Calculated properties

formula & space group & case & functional & remark & result \\
\hline
clean β-Ga$_{2}$O$_{3}$(010) surface & - & C atom (in CH3; bonded to 3 H, and to Ga of the surface) of reacted AlMe2(OiPr) (split into C4H10AlO (on Ga and O) and CH3 (on Ga)), surface coverage 0.73 nm⁻² & r2SCAN on r2SCAN+rVV10 geometries & the surface is metastable, as it has a lower form; other products may be lower & ground-state QTAIM charge of C -0.39 e; QTAIM charge of C in the presence of the core hole, including the hole's charge -1.22 e; number of electrons gained by the adsorbate on core-hole formation from Bader analysis, which overestimates the charge transfer 0.38 \\
fluorinated wurtzite-phase ZnO(10$\bar{1}$0) carrying 11.9 F/nm² & - & C atom (in C2H6In; bonded to 3 H and In; C-In 2.13 Å) of reacted InMe3 (split into C2H6In (on F and O) and CH3 (on Zn)), surface coverage 0.75 nm⁻² & r2SCAN on r2SCAN+rVV10 geometries & the surface is metastable, as it has a lower form; other products may be lower & ground-state QTAIM charge of C -0.37 e; QTAIM charge of C in the presence of the core hole, including the hole's charge -1.21 e; number of electrons gained by the adsorbate on core-hole formation from Bader analysis, which overestimates the charge transfer 0.16 \\
bare Si0.5Ge0.5(100), with buckled dimers (p(2×2)) & - & C atom (bonded to H and 2 C; C-C 1.38 to 1.43 Å) of intact adsorbed Ru(EtCp)2, coverage 0.82 per nm² & r2SCAN on r2SCAN+rVV10 geometries & one random arrangement of the alloy; partly dissociated, with a bond stretched by over 18%; less sure, as electrons probably drifted into a level that the hole pulls down & QTAIM charge of C in the presence of the core hole, including the hole's charge -1.22 e; number of electrons gained by the adsorbate on core-hole formation from Bader analysis, which overestimates the charge transfer 0.38 \\
amorphous InGaZnO$_{4}$ with a surface OH density of 6.9 nm⁻² & - & C atom (bonded to 3 H and C; one of 2 alike) of intact adsorbed ZnEt2, surface coverage 0.43 nm⁻² & r2SCAN on r2SCAN+rVV10 geometries & one small patch, and a learned potential made the glass; the surface is metastable, as it has a lower form & ground-state QTAIM charge of C 0.00 e; QTAIM charge of C in the presence of the core hole, including the hole's charge -1.12 e; number of electrons gained by the adsorbate on core-hole formation from Bader analysis, which overestimates the charge transfer 0.10 \\
bare NiSi(010), in the setting Pnma, whose b is the shortest axis & - & C atom (bonded to H and 2 C, and to Si of the surface) of intact adsorbed CoCp2, coverage 0.89 per nm² & r2SCAN on r2SCAN+rVV10 geometries & the thin slab distorts; the surface is metastable, as it has a lower form; partly dissociated, with a bond stretched by over 18%; a bond of the surface opens & ground-state QTAIM charge of C -0.55 e; QTAIM charge of C in the presence of the core hole, including the hole's charge -1.37 e; number of electrons gained by the adsorbate on core-hole formation from Bader analysis, which overestimates the charge transfer 0.69 \\
hydroxylated m-ZrO$_{2}$($\bar{1}$11) at a bridging OH coverage of 4.5 nm⁻² & - & C atom (bonded to H and 2 C; one of 3 alike) of intact adsorbed HfCp(NMe2)3, surface coverage 0.75 nm⁻² & r2SCAN on r2SCAN+rVV10 geometries & partly dissociated, with a bond stretched by over 18%; at best metastable, as a reacted form is lower; a bond of the surface opens & ground-state QTAIM charge of C -0.15 e; QTAIM charge of C in the presence of the core hole, including the hole's charge -1.26 e; number of electrons gained by the adsorbate on core-hole formation from Bader analysis, which overestimates the charge transfer 0.14; spread of the C 1s initial-state shifts across like atoms (highest minus lowest) 0.12 eV \\
HfO$_{2}$($\bar{1}$11) (monoclinic, hydroxylated, 2.3 terminal OH nm⁻² + 2.3 bridging OH nm⁻²) & - & C atom (in C2H6GaO; bonded to 2 H, C and Ga) of the adsorbed product of the step O-GaEt2* + H2O → O-GaEt(OH)* + C2H6 (earlier: GaEt3 binds at O-H and loses Et as C2H6), surface coverage 0.76 nm⁻² & r2SCAN on r2SCAN+rVV10 geometries & the product may have lower forms & ground-state QTAIM charge of C -0.32 e; QTAIM charge of C in the presence of the core hole, including the hole's charge -1.16 e; number of electrons gained by the adsorbate on core-hole formation from Bader analysis, which overestimates the charge transfer 0.18 \\
α-cristobalite SiO2(101) with 4.9 single silanols per nm² & - & C atom (in C2H7NSSb; bonded to 3 H and N; one of 2 alike) of the adsorbed product of the step O-Sb(NMe2)2* + H2S → O-Sb(NMe2)(SH)* + HNMe2 (earlier: Sb(NMe2)3 binds at O-H and loses NMe2 as HNMe2), coverage 0.61 per nm² & r2SCAN on r2SCAN+rVV10 geometries & the product may have lower forms; less sure, as electrons probably drifted into a level that the hole pulls down & QTAIM charge of C in the presence of the core hole, including the hole's charge -0.77 e; number of electrons gained by the adsorbate on core-hole formation from Bader analysis, which overestimates the charge transfer 0.09 \\
Br/Si(100)-(2×1) (1 ML, one Br per dimer atom) & - & C atom (in CH3; bonded to 3 H, and to Si of the surface) of reacted AlMe3 (split into C2H6AlBr (with Br from the slab, with no bond to the surface) and CH3 (on Si)), surface coverage 0.85 nm⁻² & r2SCAN on r2SCAN+rVV10 geometries & other products may be lower & ground-state QTAIM charge of C -0.90 e; QTAIM charge of C in the presence of the core hole, including the hole's charge -1.46 e; number of electrons gained by the adsorbate on core-hole formation from Bader analysis, which overestimates the charge transfer 0.32 \\
clean β-Si$_{3}$N$_{4}$(0001) surface & - & C atom (in C5H16NSi2; bonded to 3 H and Si; one of 5 alike) of reacted SiMe3(NHSiMe3) (split into C5H16NSi2 (on N and Si) and CH3 (on Si)), surface coverage 0.67 nm⁻² & r2SCAN on r2SCAN+rVV10 geometries & the surface is metastable, as it has a lower form; other products may be lower & ground-state QTAIM charge of C -0.82 e; QTAIM charge of C in the presence of the core hole, including the hole's charge -1.43 e; number of electrons gained by the adsorbate on core-hole formation from Bader analysis, which overestimates the charge transfer 0.14; spread of the C 1s initial-state shifts across like atoms (highest minus lowest) 0.35 eV \\
bare Cu2O(111) & - & C atom (in C11H19O2; bonded to 4 C; one of 2 alike) of reacted 2,2,6,6-tetramethyl-3,5-heptanedione (enol) (split into C11H19O2 (on Cu) and H (on O)), coverage 0.81 per nm² & r2SCAN on r2SCAN+rVV10 geometries & another termination may be more stable; the surface is metastable, as it has a lower form; includes a rearrangement of the slab; other products may be lower & ground-state QTAIM charge of C 0.08 e; QTAIM charge of C in the presence of the core hole, including the hole's charge -0.98 e; number of electrons gained by the adsorbate on core-hole formation from Bader analysis, which overestimates the charge transfer 0.18 \\
bare (111)-oriented copper surface & - & C atom (bonded to 3 H and C; one of 6 alike) of intact adsorbed W(NtBu)2(NMe2)2, surface coverage 0.67 nm⁻² & r2SCAN on r2SCAN+rVV10 geometries & - & ground-state QTAIM charge of C 0.02 e; spread of the C 1s initial-state shifts across like atoms (highest minus lowest) 0.40 eV \\
Mo(110), with half a layer of O in threefold hollows (2×1) & - & C atom (in C11H19O2; bonded to H and 2 C) of reacted 2,2,6,6-tetramethyl-3,5-heptanedione (enol) (split into C11H19O2 (on Mo) and H (on O)), coverage 0.55 per nm² & r2SCAN on r2SCAN+rVV10 geometries & other products may be lower & ground-state QTAIM charge of C 0.09 e; QTAIM charge of C in the presence of the core hole, including the hole's charge -1.30 e; number of electrons gained by the adsorbate on core-hole formation from Bader analysis, which overestimates the charge transfer 0.75 \\
HfC & Fm$\bar{3}$m, No. 225 & - & r2SCAN & - & net Bader charge of C on the site with 6 Hf nearest neighbors -2.01 e; net Bader charge of Hf on the site with 6 C nearest neighbors 2.01 e \\
4H-SiC & P6$_{3}$mc, No. 186 & $\mathrm{Vac_{C}}$-$\mathrm{Ti_{Si}}$ associate, 4H, q = -2, C site (4 × Si at 1.88–1.90 Å) + Si site (4 × C at 1.88–1.89 Å) & r2SCAN & - & ⟨q$_{Bader}$⟩ over 2 C atoms at 3.6 Å from the defect centre -2.70 e \\
clean (110) surface of GaAs & - & C atom (bonded to O and 2 C, and to As of the surface) of intact adsorbed hexafluoroacetylacetone (enol), surface coverage 0.74 nm⁻² & r2SCAN on r2SCAN+rVV10 geometries & - & ground-state QTAIM charge of C 0.37 e; QTAIM charge of C in the presence of the core hole, including the hole's charge -0.54 e; number of electrons gained by the adsorbate on core-hole formation from Bader analysis, which overestimates the charge transfer 0.56 \\